Relaxed structures from a DFT study of interstitial Ga at the Frank partial of interstitial type in Si (Fd-3m)

They can include metastable forms and reference structures, such as a clean host or a free molecule. Learned potentials proposed many of the starting structures, and made any amorphous part.

The defect in the dipole's cell (GaSi624, charge -2, net moment 1 μB), relaxed in r2SCAN:
625
Lattice="20.0514 -20.3168 -0.0005 20.2121 20.3168 -0.0013 0 0 15.3992" pbc="T T T"
Si 25.352 -12.415 0.021
Si 18.638 -9.76 0.02
Si 14.139 -9.107 0.005
Si 20.886 -9.028 0.04
Si 14.145 -6.728 0.043
Si 28.139 3.325 0.012
Si 25.593 6.814 0.043
Si 18.814 9.02 0.037
Si 21.063 9.771 0.016
Si 14.337 12.394 0.019
Si 25.366 -10.076 0.058
Si 27.654 -9.559 0.103
Si 27.646 -7.185 0.117
Si 20.909 -6.681 0.08
Si 29.92 -6.629 0.126
Si 23.185 -6.018 0.1
Si 16.379 -5.877 0.068
Si 23.225 -3.651 0.138
Si 16.394 -3.502 0.118
Si 11.806 -2.798 0.121
Si 18.671 -2.733 0.128
Si 21.056 2.75 0.114
Si 23.334 3.517 0.119
Si 16.468 3.603 0.138
Si 23.365 5.905 0.065
Si 16.514 5.978 0.098
Si 9.784 6.546 0.132
Si 18.794 6.668 0.077
Si 12.052 7.122 0.118
Si 12.049 9.498 0.1
Si 14.33 10.049 0.057
Si 29.924 -4.253 0.159
Si 25.507 -2.98 0.161
Si 18.728 -0.362 0.19
Si 21.003 0.376 0.191
Si 14.181 2.893 0.167
Si 9.762 4.153 0.177
Si 25.508 -0.576 0.305
Si 14.185 0.476 0.281
Si 11.922 -0.29 0.427
Si 29.335 1.364 0.374
Si 27.855 -0.414 0.499
Si 8.289 -1.332 1.471
Si 6.001 -1.132 1.595
Si 33.462 1.194 1.556
Si 19.709 -19.144 1.75
Si 35.743 -1.906 1.726
Si 33.612 -1.069 1.665
Si 5.94 1.127 1.651
Si 3.828 1.952 1.737
Si 37.771 1.984 1.732
Si 22.064 18.353 1.731
Si 19.914 19.162 1.749
Si 17.549 -15.989 1.84
Si 6.389 -4.755 1.842
Si 8.509 -3.624 1.843
Si 31.185 1.633 1.806
Si 22.125 16.011 1.834
Si 24.113 -16.068 1.87
Si 19.745 -15.206 1.856
Si 26.442 -13.267 1.945
Si 13.105 -13.107 1.887
Si 19.744 -12.875 1.9
Si 15.284 -12.178 1.901
Si 21.98 -12.157 1.921
Si 15.28 -9.828 1.934
Si 10.817 -9.527 1.899
Si 10.865 -7.159 1.894
Si 33.309 -4.733 1.89
Si 35.595 -4.22 1.863
Si 6.36 4.728 1.899
Si 33.367 4.901 1.88
Si 28.85 7.289 1.898
Si 22.216 9.03 1.943
Si 28.9 9.648 1.904
Si 24.442 9.897 1.922
Si 17.709 12.156 1.917
Si 24.442 12.255 1.886
Si 19.944 12.886 1.895
Si 26.624 13.238 1.867
Si 13.249 13.252 1.942
Si 19.929 15.22 1.852
Si 28.744 -10.468 2.032
Si 22.002 -9.824 1.962
Si 24.279 -9.211 1.987
Si 17.507 -8.999 1.952
Si 31.008 -7.545 2.04
Si 24.3 -6.853 2.024
Si 17.521 -6.642 1.992
Si 26.583 -6.254 2.05
Si 12.984 -6.002 1.976
Si 19.781 -5.884 2.009
Si 12.977 -3.574 2.038
Si 19.816 -3.523 2.05
Si 24.505 2.722 2.019
Si 19.909 3.526 2.043
Ga 26.791 3.617 1.999
Si 31.227 3.92 1.985
Si 19.942 5.892 2.003
Si 26.761 6.093 1.962
Si 13.122 6.194 2.046
Si 22.207 6.665 1.982
Si 15.402 6.821 2.02
Si 8.697 7.474 2.043
Si 15.422 9.184 1.984
Si 17.696 9.818 1.959
Si 10.965 10.404 2.031
Si 26.617 -3.856 2.089
Si 22.101 -2.808 2.064
Si 15.237 -2.724 2.051
Si 22.141 -0.432 2.118
Si 17.586 0.425 2.123
Si 17.618 2.801 2.065
Si 10.8 3.149 2.136
Si 13.081 3.791 2.082
Si 28.932 -3.369 2.204
Si 15.318 -0.333 2.178
Si 24.398 0.334 2.174
Si 10.879 0.716 2.428
Si 28.869 -1.028 2.567
Si 8.82 -0.065 3.333
Si 5.019 -1.921 3.542
Si 30.824 0.046 3.457
Si 34.553 1.957 3.494
Si 32.515 -1.586 3.632
Si 2.862 -1.157 3.644
Si 36.787 -1.131 3.648
Si 36.722 1.186 3.629
Si 7.144 1.595 3.57
Si 20.733 -18.345 3.676
Si 2.822 1.155 3.66
Si 18.881 18.364 3.669
Si 20.823 -16.004 3.775
Si 23.041 -15.272 3.797
Si 16.476 -15.216 3.781
Si 23.073 -12.96 3.842
Si 16.43 -12.891 3.819
Si 18.642 -12.094 3.832
Si 11.954 -10.187 3.832
Si 7.581 -7.675 3.804
Si 9.713 -6.514 3.81
Si 5.183 -4.208 3.758
Si 9.735 -4.131 3.794
Si 32.243 -3.886 3.826
Si 7.448 3.875 3.82
Si 34.523 4.25 3.781
Si 29.964 6.652 3.845
Si 32.116 7.772 3.816
Si 27.744 10.285 3.829
Si 21.06 12.113 3.823
Si 23.272 12.926 3.807
Si 16.614 12.965 3.835
Si 23.225 15.248 3.765
Si 16.628 15.283 3.787
Si 18.845 16.019 3.769
Si 25.355 -12.412 3.871
Si 25.371 -10.072 3.91
Si 18.647 -9.753 3.873
Si 14.114 -9.132 3.863
Si 20.897 -9.015 3.891
Si 14.135 -6.744 3.9
Si 20.923 -6.664 3.93
Si 23.203 -5.986 3.95
Si 16.371 -5.884 3.921
Si 23.348 3.509 3.936
Si 29.924 4.283 3.878
Si 23.367 5.9 3.903
Si 16.514 5.978 3.947
Si 18.795 6.667 3.924
Si 25.591 6.816 3.874
Si 18.814 9.02 3.885
Si 25.59 9.201 3.863
Si 21.063 9.77 3.864
Si 14.331 10.048 3.906
Si 14.339 12.393 3.867
Si 27.658 -9.554 3.955
Si 27.66 -7.178 3.973
Si 29.943 -6.662 4.009
Si 23.249 -3.61 3.987
Si 16.389 -3.507 3.971
Si 25.537 -2.908 4.013
Si 11.806 -2.796 3.974
Si 18.667 -2.735 3.978
Si 18.726 -0.364 4.04
Si 21.003 0.373 4.033
Si 21.064 2.749 3.974
Si 27.943 2.789 3.955
Si 14.181 2.891 4.016
Si 16.469 3.603 3.987
Si 9.763 4.152 4.027
Si 9.785 6.545 3.982
Si 12.053 7.121 3.969
Si 12.051 9.497 3.953
Si 29.962 -4.301 4.081
Si 25.542 -0.484 4.119
Si 14.184 0.476 4.13
Si 11.922 -0.29 4.278
Si 27.825 0.248 4.276
Si 8.287 -1.33 5.322
Si 5.998 -1.131 5.445
Si 33.644 1.168 5.443
Si 31.35 1.36 5.389
Si 33.731 -1.096 5.539
Si 5.939 1.128 5.5
Si 19.703 -19.144 5.588
Si 35.832 -1.941 5.596
Si 3.826 1.952 5.585
Si 37.763 1.985 5.564
Si 22.057 18.355 5.575
Si 19.905 19.161 5.592
Si 24.115 -16.068 5.718
Si 17.562 -15.99 5.695
Si 19.756 -15.204 5.709
Si 13.075 -13.18 5.727
Si 15.259 -12.212 5.745
Si 10.864 -7.166 5.746
Si 6.388 -4.75 5.695
Si 33.332 -4.742 5.748
Si 35.622 -4.244 5.72
Si 8.509 -3.62 5.696
Si 31.192 3.679 5.713
Si 6.361 4.728 5.748
Si 33.309 4.808 5.707
Si 24.439 12.261 5.742
Si 19.943 12.886 5.743
Si 26.621 13.243 5.723
Si 19.928 15.219 5.698
Si 22.122 16.015 5.681
Si 26.443 -13.266 5.795
Si 19.752 -12.872 5.751
Si 21.987 -12.151 5.771
Si 15.269 -9.854 5.782
Si 22.01 -9.817 5.812
Si 10.802 -9.535 5.754
Si 24.286 -9.198 5.835
Si 17.499 -9.009 5.8
Si 17.52 -6.648 5.84
Si 12.978 -6.003 5.827
Si 26.733 6.037 5.8
Si 22.207 6.66 5.824
Si 28.815 7.275 5.768
Si 22.213 9.028 5.793
Si 15.423 9.184 5.833
Si 28.883 9.638 5.762
Si 17.697 9.818 5.806
Si 24.434 9.905 5.779
Si 17.709 12.157 5.763
Si 13.259 13.246 5.798
Si 28.748 -10.467 5.882
Si 31.021 -7.559 5.912
Si 24.31 -6.836 5.87
Si 26.592 -6.227 5.895
Si 19.783 -5.882 5.857
Si 26.626 -3.82 5.929
Si 12.976 -3.574 5.889
Si 19.819 -3.519 5.898
Si 22.107 -2.795 5.913
Si 15.234 -2.724 5.902
Si 24.495 2.738 5.882
Si 17.614 2.8 5.916
Si 19.903 3.526 5.892
Si 26.763 3.579 5.857
Si 13.084 3.788 5.932
Si 19.941 5.891 5.851
Si 13.124 6.189 5.895
Si 15.404 6.82 5.869
Si 8.698 7.475 5.892
Si 10.971 10.393 5.892
Si 28.908 -3.201 5.99
Si 22.14 -0.418 5.966
Si 15.316 -0.333 6.027
Si 24.408 0.34 6.013
Si 17.581 0.425 5.97
Si 10.801 3.148 5.987
Si 28.819 -0.761 6.278
Si 10.879 0.716 6.279
Si 8.819 -0.061 7.184
Si 30.839 0.07 7.221
Si 5.012 -1.915 7.391
Si 7.138 1.595 7.421
Si 34.635 1.954 7.391
Si 20.728 -18.344 7.52
Si 32.522 -1.582 7.452
Si 2.852 -1.156 7.494
Si 36.827 -1.137 7.521
Si 2.817 1.155 7.506
Si 36.786 1.178 7.496
Si 18.912 18.357 7.534
Si 20.832 -16.004 7.626
Si 23.049 -15.27 7.647
Si 16.467 -15.217 7.623
Si 5.178 -4.201 7.607
Si 9.738 -4.132 7.643
Si 34.512 4.246 7.615
Si 16.642 15.271 7.647
Si 23.221 15.256 7.614
Si 18.856 16.013 7.624
Si 23.078 -12.958 7.691
Si 16.427 -12.893 7.662
Si 25.359 -12.407 7.719
Si 18.641 -12.095 7.678
Si 11.952 -10.206 7.672
Si 18.647 -9.754 7.719
Si 14.109 -9.141 7.707
Si 20.896 -9.014 7.739
Si 7.581 -7.677 7.655
Si 14.135 -6.75 7.745
Si 9.711 -6.514 7.658
Si 32.247 -3.877 7.666
Si 7.445 3.874 7.67
Si 29.959 4.191 7.652
Si 29.983 6.583 7.657
Si 25.581 6.777 7.728
Si 32.111 7.749 7.651
Si 18.812 9.02 7.736
Si 25.595 9.178 7.699
Si 21.061 9.769 7.713
Si 27.736 10.282 7.681
Si 21.057 12.113 7.673
Si 14.346 12.389 7.722
Si 23.265 12.936 7.656
Si 16.622 12.955 7.691
Si 25.375 -10.065 7.757
Si 27.662 -9.544 7.801
Si 27.66 -7.164 7.815
Si 20.923 -6.663 7.778
Si 29.928 -6.595 7.83
Si 23.203 -5.983 7.797
Si 16.369 -5.887 7.768
Si 23.246 -3.607 7.835
Si 16.389 -3.509 7.818
Si 11.806 -2.794 7.823
Si 18.665 -2.736 7.826
Si 21.057 2.746 7.822
Si 27.9 2.821 7.809
Si 23.338 3.519 7.805
Si 16.471 3.603 7.84
Si 23.349 5.902 7.76
Si 16.515 5.977 7.798
Si 9.785 6.542 7.831
Si 18.795 6.667 7.774
Si 12.056 7.109 7.819
Si 12.057 9.479 7.803
Si 14.334 10.044 7.758
Si 29.94 -4.198 7.875
Si 25.532 -2.904 7.86
Si 18.719 -0.365 7.887
Si 20.992 0.373 7.881
Si 14.183 2.892 7.869
Si 9.76 4.15 7.876
Si 25.52 -0.48 7.97
Si 14.187 0.477 7.982
Si 11.924 -0.289 8.128
Si 27.779 0.284 8.113
Si 8.283 -1.328 9.169
Si 31.369 1.378 9.155
Si 5.994 -1.13 9.294
Si 33.655 1.16 9.295
Si 19.727 -19.145 9.449
Si 35.818 -1.941 9.444
Si 33.709 -1.105 9.387
Si 5.932 1.129 9.351
Si 3.817 1.951 9.437
Si 37.795 1.986 9.432
Si 22.066 18.356 9.436
Si 17.567 -15.988 9.535
Si 6.386 -4.745 9.541
Si 8.507 -3.618 9.541
Si 31.188 3.676 9.549
Si 33.305 4.807 9.542
Si 22.125 16.016 9.535
Si 19.916 19.161 9.458
Si 24.113 -16.07 9.57
Si 19.759 -15.203 9.553
Si 26.442 -13.268 9.643
Si 13.076 -13.182 9.567
Si 19.753 -12.872 9.596
Si 15.259 -12.213 9.588
Si 21.988 -12.151 9.618
Si 15.268 -9.855 9.626
Si 10.802 -9.543 9.592
Si 17.497 -9.011 9.646
Si 10.866 -7.172 9.587
Si 33.327 -4.738 9.595
Si 35.62 -4.246 9.567
Si 6.36 4.727 9.598
Si 28.835 7.233 9.59
Si 22.21 9.03 9.643
Si 28.894 9.609 9.591
Si 24.432 9.903 9.611
Si 17.712 12.153 9.62
Si 24.437 12.261 9.579
Si 19.945 12.884 9.596
Si 13.256 13.249 9.643
Si 26.617 13.249 9.566
Si 19.933 15.217 9.554
Si 28.745 -10.469 9.727
Si 22.009 -9.817 9.659
Si 24.285 -9.199 9.683
Si 31.015 -7.555 9.719
Si 24.307 -6.837 9.717
Si 17.517 -6.65 9.687
Si 26.589 -6.23 9.741
Si 12.979 -6.005 9.672
Si 19.779 -5.885 9.705
Si 12.979 -3.575 9.736
Si 19.814 -3.521 9.746
Si 24.485 2.735 9.746
Si 26.743 3.595 9.723
Si 19.938 5.892 9.705
Si 26.731 6.041 9.664
Si 13.124 6.189 9.749
Si 22.202 6.663 9.684
Si 15.404 6.819 9.72
Si 8.697 7.473 9.739
Si 15.423 9.182 9.685
Si 17.697 9.816 9.66
Si 10.968 10.395 9.72
Si 26.622 -3.823 9.773
Si 28.902 -3.185 9.823
Si 22.099 -2.799 9.762
Si 15.237 -2.724 9.75
Si 22.119 -0.421 9.814
Si 17.589 0.425 9.825
Si 17.621 2.8 9.768
Si 10.798 3.148 9.836
Si 19.914 3.527 9.75
Si 13.08 3.788 9.783
Si 15.321 -0.333 9.879
Si 24.376 0.335 9.861
Si 28.799 -0.732 10.112
Si 10.878 0.716 10.128
Si 8.818 -0.063 11.031
Si 30.836 0.114 10.995
Si 5.018 -1.917 11.245
Si 34.635 1.957 11.241
Si 32.485 -1.573 11.297
Si 36.783 1.177 11.345
Si 7.139 1.596 11.269
Si 20.728 -18.345 11.387
Si 2.861 -1.155 11.351
Si 36.803 -1.138 11.375
Si 2.818 1.156 11.367
Si 34.527 4.252 11.445
Si 18.894 18.358 11.388
Si 20.822 -16.004 11.478
Si 23.041 -15.274 11.498
Si 16.477 -15.214 11.461
Si 23.071 -12.963 11.541
Si 16.431 -12.891 11.505
Si 18.643 -12.096 11.524
Si 11.955 -10.199 11.514
Si 7.583 -7.676 11.49
Si 9.713 -6.512 11.497
Si 5.18 -4.203 11.458
Si 9.736 -4.13 11.487
Si 32.236 -3.877 11.511
Si 7.446 3.875 11.52
Si 29.978 4.194 11.503
Si 29.995 6.588 11.5
Si 32.121 7.756 11.492
Si 25.589 9.208 11.537
Si 27.744 10.283 11.507
Si 21.059 12.113 11.525
Si 23.269 12.93 11.503
Si 16.617 12.958 11.541
Si 16.638 15.274 11.497
Si 23.224 15.251 11.464
Si 18.852 16.013 11.474
Si 25.353 -12.415 11.568
Si 25.366 -10.077 11.605
Si 18.645 -9.756 11.566
Si 27.653 -9.559 11.647
Si 14.113 -9.137 11.552
Si 20.893 -9.019 11.587
Si 14.137 -6.747 11.591
Si 20.916 -6.67 11.625
Si 29.926 -6.652 11.645
Si 23.193 -5.997 11.645
Si 16.372 -5.885 11.616
Si 27.916 2.813 11.646
Si 23.356 5.909 11.616
Si 16.514 5.978 11.649
Si 18.794 6.668 11.627
Si 25.574 6.823 11.57
Si 18.813 9.021 11.588
Si 12.05 9.497 11.649
Si 21.061 9.77 11.566
Si 14.331 10.046 11.607
Si 14.34 12.391 11.57
Si 27.647 -7.186 11.659
Si 29.94 -4.287 11.66
Si 23.233 -3.621 11.683
Si 16.391 -3.507 11.668
Si 25.516 -2.935 11.708
Si 11.806 -2.795 11.669
Si 18.669 -2.734 11.678
Si 18.73 -0.363 11.744
Si 21.01 0.374 11.747
Si 21.073 2.749 11.683
Si 14.18 2.891 11.716
Si 23.363 3.522 11.682
Si 16.466 3.603 11.686
Si 9.761 4.152 11.726
Si 9.784 6.545 11.681
Si 12.052 7.121 11.668
Si 25.474 -0.51 11.805
Si 14.186 0.476 11.83
Si 27.707 0.233 11.945
Si 11.923 -0.289 11.976
Si 31.368 1.409 12.943
Si 8.289 -1.331 13.019
Si 6.001 -1.131 13.146
Si 33.644 1.163 13.134
Si 33.662 -1.1 13.245
Si 5.94 1.129 13.202
Si 19.703 -19.144 13.309
Si 35.781 -1.933 13.299
Si 3.827 1.952 13.289
Si 37.763 1.984 13.297
Si 22.061 18.354 13.285
Si 19.91 19.161 13.307
Si 24.113 -16.068 13.42
Si 17.545 -15.99 13.391
Si 19.742 -15.209 13.407
Si 13.094 -13.16 13.408
Si 19.74 -12.88 13.448
Si 15.274 -12.203 13.433
Si 10.811 -9.529 13.435
Si 10.863 -7.16 13.431
Si 6.39 -4.753 13.39
Si 33.32 -4.738 13.439
Si 35.612 -4.241 13.415
Si 8.51 -3.622 13.39
Si 31.237 3.717 13.4
Si 6.36 4.729 13.449
Si 33.341 4.828 13.372
Si 28.857 7.273 13.43
Si 28.893 9.639 13.429
Si 24.44 12.261 13.43
Si 19.944 12.886 13.447
Si 26.624 13.239 13.413
Si 19.929 15.218 13.405
Si 22.124 16.012 13.385
Si 26.441 -13.266 13.494
Si 21.975 -12.166 13.469
Si 15.275 -9.845 13.472
Si 21.991 -9.836 13.51
Si 24.265 -9.23 13.532
Si 17.503 -9.006 13.495
Si 17.522 -6.644 13.537
Si 12.982 -6.002 13.519
Si 26.795 3.694 13.516
Si 26.733 6.11 13.492
Si 22.206 6.666 13.539
Si 22.213 9.032 13.493
Si 15.421 9.185 13.534
Si 17.696 9.819 13.511
Si 24.436 9.907 13.465
Si 17.708 12.157 13.471
Si 13.25 13.249 13.491
Si 28.743 -10.467 13.578
Si 31.006 -7.539 13.58
Si 24.275 -6.879 13.566
Si 26.549 -6.293 13.59
Si 19.784 -5.882 13.556
Si 26.569 -3.915 13.616
Si 12.977 -3.574 13.583
Si 19.822 -3.517 13.598
Si 28.861 -3.413 13.591
Si 22.111 -2.798 13.617
Si 15.237 -2.724 13.599
Si 17.611 2.8 13.612
Si 24.541 2.75 13.622
Si 19.898 3.527 13.593
Si 13.081 3.791 13.632
Si 19.94 5.892 13.554
Si 13.122 6.194 13.596
Si 15.402 6.821 13.57
Si 8.697 7.475 13.59
Si 10.963 10.408 13.577
Si 22.158 -0.414 13.682
Si 15.318 -0.333 13.727
Si 24.438 0.336 13.74
Si 17.584 0.425 13.673
Si 10.8 3.149 13.686
Si 28.696 -1.077 13.772
Si 10.88 0.716 13.977
Si 30.641 -0.109 14.491
Si 8.822 -0.065 14.882
Si 5.021 -1.921 15.092
Si 32.404 -1.569 15.145
Si 7.144 1.595 15.121
Si 34.566 1.964 15.103
Si 20.733 -18.345 15.231
Si 2.863 -1.158 15.197
Si 36.794 -1.131 15.217
Si 2.821 1.154 15.213
Si 36.729 1.184 15.209
Si 18.886 18.362 15.234
Si 20.821 -16.004 15.327
Si 23.04 -15.273 15.348
Si 16.453 -15.216 15.323
Si 7.584 -7.682 15.345
Si 5.183 -4.208 15.306
Si 9.736 -4.133 15.339
Si 34.49 4.261 15.317
Si 32.196 7.851 15.344
Si 23.225 15.248 15.314
Si 16.627 15.283 15.349
Si 18.845 16.017 15.324
Si 23.07 -12.962 15.392
Si 16.419 -12.892 15.363
Si 18.634 -12.1 15.378
Si 11.984 -10.133 15.366
Si 9.716 -6.518 15.352
Si 32.222 -3.882 15.353
Si 7.447 3.876 15.37
Si 30.166 4.476 15.361
Si 30.08 6.786 15.356
Si 25.593 9.199 15.389
Si 27.751 10.275 15.367
Si 21.06 12.114 15.374
Si 23.272 12.927 15.356
Si 16.613 12.965 15.392
